DFT results

Within DFT-LDA, P at the O position (PO) (4-fold site) in trigonal RbCrS2O8 (P-3) (1 out of 24) (remark: doubtful) is found to have a highest spin moment of any atom of 2.950 Bohr magnetons.
Within r²SCAN, Co substituting for Fe in FeNi6Ge (P4/mmm) (1 in 4) is found to have a substitution energy of 0.66 eV.
Within GGA-PBEsol, orthorhombic TiMo11 (Cmmm) is found to have a mean density of states in a window of roughly ±0.4 eV centred on EF of 0.575 states/eV per atom, a Hill shear modulus of 118.5 GPa, a VRH Young's modulus of 309.3 GPa, a Voigt-Reuss-Hill Poisson ratio ν_VRH of 0.306, a polycrystalline longitudinal sound velocity of 6.512 km/s and a transverse elastic wave velocity in the polycrystal of 3.445 km/s.
Within PET-OMat-S (machine-learned potential), trigonal Mn2SnF6(11-20) (P-31m) (8.3-Å-thick slab) is found to have a surface energy per unit area of 0.33 J/m^2.
Within HISS, the (11-20) surface of YAgSe2 (P-3m1) (8.0 Å film) is found to have an ionisation energy of 6.24 eV.
In4NP3 (Amm2) was studied in r²SCAN, where its lattice parameter a equals 4.011 Å, its b-axis length equals 8.067 Å and its c-axis lattice parameter equals 11.35 Å.
Within DFT-LDA, W2Se3Te (P1) is found to have a computed largest Eg near the Fermi energy of 0.871 eV and a computed gap between the highest occupied and lowest unoccupied levels of 0.871 eV.
Within r²SCAN, a neutral Ge vacancy (VGe) in orthorhombic Au4ZnGe (Fddd) (36-atom supercell) is found to have a mean density of states in a window of roughly ±0.4 eV centred on EF of 0.342 states/eV per atom.
Within HSE, Hf2Ti2Ni4SiGe3 (Cm) is found to have a crystallographic density Dx of 8.419 g/cm3, an avg. NN distance rNN of 2.422 Å, a lattice parameter a of 13.36 Å, a b-axis length of 4.019 Å, a c-axis lattice parameter of 6.961 Å and a β (conventional cell) of 100.0 deg.
Within GGA-PBEsol, monoclinic Ag4Au5Cu (P2/m) is found to have a cell volume per atom of 16.3 Å^3/atom.
Within HSE, CuAg3TiTe4 (I222) is found to have an average distance between Ag and its 4 nearest neighbours of 2.806 Å.
Within r²SCAN, orthorhombic Ba3Ga2Ge2(010) (Immm) (7.5-Å-thick slab) is found to have a surface energy per unit area of 0.88 J/m^2.
Within GGA-PBEsol, Fe at the Ir position (FeIr) in tetragonal Mn4IrCoSi2 (P-4m2) (1 out of 4) is found to have a mean density of states in a window of roughly ±0.4 eV centred on EF of 0.651 states/eV per atom, a spin polarization near EF of 70.27 %, a net spin magnetic moment per cell of 22.99 Bohr magnetons and a highest spin moment of any atom of 2.570 Bohr magnetons.
A neutral Mo vacancy (VMo) in Chevrel-phase NaMo6Se8 (30-atom supercell) was studied in GGA-PBEsol, where its mean density of states in a window of roughly ±0.4 eV centred on EF equals 0.496 states/eV per atom.
orthorhombic EuNiSi2(001) (Cmcm) (6.0-Å-thick slab) was studied in HSE (remark: not the ground state), where its net magnetization equals 1.79 μB/atom.
monoclinic In2GaTe2Se (C2) was studied in TM, where its mean density of states in a window of roughly ±0.4 eV centred on EF equals 0.390 states/eV per atom.
A 2D form of orthorhombic HRhS2 (Pmn21) (2-layer) was studied in DFT-LDA (remark: doubtful), where its harmonic average of the effective mass of holes over crystal directions equals 1.102 mₑ.
triclinic BeCdHg3S5 (P1) was studied in SevenNet-0 (machine-learned potential), where its Hill shear modulus equals 18.24 GPa, its VRH Young's modulus equals 49.09 GPa, its highest Gamma-point phonon wavenumber of the calculated cell equals 484.7 1/cm, its alloy formation enthalpy from the I-4 parent compounds BeCd4S5 and BeHg4S5 equals 4.722 meV atom⁻¹, its Voigt-Reuss-Hill Poisson ratio ν_VRH equals 0.346 and its polycrystalline longitudinal sound velocity equals 3.535 km/s.
Y5Al3C4 (P4/mbm) was studied in GGA-PBEsol, where its mean density of states in a window of roughly ±0.4 eV centred on EF equals 0.343 states/eV per atom.
Within HISS, Al at the Zn position (AlZn) in orthorhombic Y2Rh2Zn (Immm) (16.7% Al substitution) is found to have a mean density of states in a window of roughly ±0.4 eV centred on EF of 0.361 states/eV per atom.
Zr4GeC2S (P-6m2) was studied in PET-OMAD-S (machine-learned potential), where its Hill shear modulus equals 95.83 GPa, its VRH Young's modulus equals 236.8 GPa, its elastic stiffness c11 equals 254.7 GPa, its elastic stiffness c12 equals 87.01 GPa, its elastic stiffness c13 equals 96.23 GPa and its elastic stiffness c33 equals 278.3 GPa.
Cd substituting for Ga (site 3 of 8) in Ga8Te4Se3S (P1) (1 in 16) was studied in DFT-LDA (remark: doubtful), where its net spin magnetic moment per cell equals 0.489 Bohr magnetons and its highest spin moment of any atom equals 0.052 Bohr magnetons.
Within DFT-LDA, Zr2Co2Sn (Cmmm) is found to have a cell volume per atom of 16.6 Å^3/atom.
Ru at the Rh position (RuRh) (site 2 of 2) in hexagonal HfNbRh6 (P-6m2) (1 out of 18) was studied in HSE, where its substitution energy equals 0.67 eV.
Al at the Sn position (AlSn) (10-fold site) in hexagonal Pt2Sn3 (P63/mmc) (16.7% Al substitution) was studied in HLE17, where its mean density of states in a window of roughly ±0.4 eV centred on EF equals 0.344 states/eV per atom.
A neutral Zn vacancy (VZn) (site 1 of 3) in rhombohedral ordered Mg1.5Zn1.5La (R3m) (relative to the pure elements, supercell of 32 atoms) was studied in r²SCAN, where its defect formation enthalpy ΔHf equals 0.71 eV.
Within PET-OMat-S (machine-learned potential), tetragonal Pd5Cu4(110) (I4/mmm) (5.7-Å-thick slab) is found to have a surface energy per unit area of 1.50 J/m^2.
triclinic ordered Pb2SnMgTe3.5S0.5 (P1) was studied in HSE, where its alloy formation enthalpy from the C2/m parent compounds Pb2SnMgTe4 and Pb2SnMgS4 equals 9.736 meV atom⁻¹.
tetragonal SrLa2Sn2(100) (P4/mbm) (4.5-Å-thick slab) was studied in AM05, where its surface energy per unit area equals 0.98 J/m^2.
Within HLE16, the (010) surface of CdSnAsSb (Cc) (9.0 Å film) is found to have an ionisation energy of 6.00 eV.
Within HISS+SOC, orthorhombic SrGaBi(100) (Pnma) (12.5-Å-thick slab) is found to have a vacuum work function of 3.80 eV.
The (110) surface of TaNbVW (F-43m) (11.2 Å film) was studied in HSE, where its vacuum work function equals 4.81 eV.